Computed values

Compound, Space group, Theory, dip position in the reflection spectrum [nm], R at the reflectance dip [%]
AuInMg3, Pm-3m, r²SCAN, 470, 71
Ca2Mg3Pt2Ga, Cm, r²SCAN, 410, 46
BiS2Sc, C2/c, r2SCAN+rVV10, 720, 28
Sc6Te3SeS2, C2/m, r²SCAN, 440, 24
O3Pd2, Cmmm, r²SCAN, 460, 39
AuBiCaPd, F-43m, r²SCAN, 450, 41
As2CaCuMn, I-4m2, r²SCAN, 650, 32
Sn2Sb, I4/mmm, r2SCAN+rVV10, 720, 76
InLa2Rh5Zn2, P4/mbm, r²SCAN, 440, 42
AuSc2Zn16, R3m, r²SCAN, 620, 54
Pd2AgSb, Fm-3m, r²SCAN, 610, 32
CaFeO6SnSr, F-43m, r2SCAN+U, 580, 5
SbTi, P213, r²SCAN, 520, 43
BiTi, P63/mmc, r²SCAN, 480, 44
NSc3Si, P4/mbm, r²SCAN, 480, 36
Ga8Ni4Sc, I4/mmm, r²SCAN, 610, 50
MgRh3Zn2, P4/mmm, r²SCAN, 580, 46
La2Pt2Sr, P4/mbm, r²SCAN, 450, 38
AlLaOY2, P4/mmm, r²SCAN, 400, 46
Hf2NiPd3Al2, P3m1, r²SCAN, 620, 34
V2Co9Ni, P4/mmm, r²SCAN, 500, 61
Ru3Rh, P-6m2, r²SCAN, 690, 68
Al2La3Sn4, C2/m, r²SCAN, 460, 50
SrRhPdSi2, I-4m2, r²SCAN, 450, 32
CaGaIn5, P4/mmm, r²SCAN, 530, 72
O6PdTeTl, P-31c, r²SCAN, 540, 17
Ag4SbS4, Cmcm, r²SCAN, 660, 23
AuCa, Pnma, r²SCAN, 450, 37
SnTaS3, Pnma, r2SCAN+rVV10, 410, 26
RbTaTe3, P63/mmc, r2SCAN+rVV10, 480, 19
Ba3P4Pd4, C2/m, r²SCAN, 500, 27
Mn3Fe, I4/mmm, r²SCAN, 490, 53